Calculated properties

Compound  System  Functional  Remark  Result
an O vacancy with added N near the interface of amorphous Al2O3 on amorphous InGaZnO4  2.0 Å into the amorphous Al2O3 from interface 1  r2SCAN  one site in one model; the glass itself may hold the carrier; includes a wider rearrangement of the stack; the same calculation in HSE06 missed its lab check  (+3/+2) charge transition level above the a-InGaZnO₄ VBM 0.61 eV; (+2/-1) charge transition level above the a-InGaZnO₄ VBM 0.86 eV
H-decorated O vacancy near the interface of amorphous SiO₂ on amorphous InGaZnO₄  d_int = 3.3 Å (in a-InGaZnO₄, from interface #1)  HSE06  one site in one model; one charge is only metastable; the glass itself may hold the carrier; the passivant doesn't stay bonded at the defect; includes a wider rearrangement of the stack; its depth differs with its charge; this method missed its lab check  (+3/+1) charge transition level above the a-InGaZnO₄ VBM 2.74 eV